Simulation summary

| Compound | Space group | Theory | Remark | Alloy formation enthalpy from the C2/m parent compounds KAg<sub>3</sub>Se<sub>2</sub> and LiAg<sub>3</sub>Se<sub>2</sub> [meV/atom] |
|---|---|---|---|---|
| KLiAg<sub>6</sub>Se<sub>4</sub> | Cm | DFT (PBE) | doubtful: it includes the strain energy of another functional's geometry | 20.79 |